DFT results

| compound | symmetry | case | method | mean bond length at the P site for 2-fold coordination [Å] |
|---|---|---|---|---|
| AlIn₃NPSb₂ | No. 25 | 2/2 superlattice | PBEsol | 2.454 |